Calculated properties

[r2SCAN+rVV10] triclinic ZrCu3Se3 (space group P-1, #2): calculated band gap = 0.2 eV
[HSE06 with spin-orbit coupling] Bi4As2S3 (space group R-3m): calculated band gap = 0.0 eV